Calculations on a two-dimensional structure of In2SeS [P63mc, No. 186] (layer count 1) with PET-OMat-S+D3(BJ) (machine-learned potential) yield a formation energy of -0.5 eV per atom.

Calculations on zircon-type scandium orthoarsenate with PET-MAD-S 1.6 (machine-learned potential) yield an isotropic shear modulus μ (Hill approximation) of 74.32 GPa, an E_Hill of 192.1 GPa, an elastic tensor component C11 of 255.7 GPa, an elastic tensor component C12 of 56.69 GPa, an elastic tensor component C13 of 112.7 GPa and an elastic tensor component C33 of 354.5 GPa.

With MACE-MPA-0 (machine-learned potential), we obtain for a P dopant on an O site in CaOF [C2/m, No. 12] (on 1 of 8 sublattice sites) a substitution energy E_sub of 3.0 eV.

Calculations on a (110) slab of BiPd4Pt4 [I4/mmm, No. 139] (12.0 Å thick) with r2SCAN+SOC yield a work function of 5.4 eV.

Calculations on a neutral Cu vacancy defect in SnCuAgTe3 [P21/m, No. 11] (24 atoms per supercell) with LDA (remark: doubtful: the cells may differ in a second way, such as a distortion that only some of them made, so their differences needn't come from the stated change) yield a density of states N(E) averaged over approximately E_F ± 0.4 eV of 0.496 states/eV per atom.

With r2SCAN, we obtain for Pd4Ti [I4/m, No. 87] a length of lattice vector a of 6.226 Å, a c-axis length of 3.845 Å, a volumetric mass density of 10.55 g/cc, an average nearest-neighbor distance of 2.736 Å and a minimum interatomic distance of 2.736 Å.

Calculations on the (110) surface of Y4CoPd [C2/c] (12.7 Å film) with r2SCAN yield a work function of 3.2 eV.

Calculations on a neutral Se antisite on the Au site in AuK3Se2 [R-3c, No. 167] (24 atoms per supercell) with HSE06 yield a net spin magnetisation per cell of 1 μ_B.

With LDA, we obtain for a neutral Al vacancy defect (5-fold site) in Al3ZnAg4Sr2 [P-4m2, No. 115] (vs. pure elements, 40 atoms/cell) (remark: doubtful: it includes the strain energy of another functional's geometry) a formation energy E_f of 1.4 eV.

With optB86b-vdW, we obtain for PdCoGe2Si2 [R3m, No. 160] a density of states N(E) averaged over approximately E_F ± 0.4 eV of 0.290 states/eV per atom.

Calculations on a (010) slab of ZnHgCdSe3 [Cm, No. 8] (8.4 Å thick) with r2SCAN yield an electron affinity of 4.3 eV.

With BEEF-vdW, we obtain for a neutral Ta vacancy (14-fold site) in Ta3Ru4Cu [Pmmm] (32-atom cell) a density of states N(E) averaged over approximately E_F ± 0.4 eV of 0.538 states/eV per atom.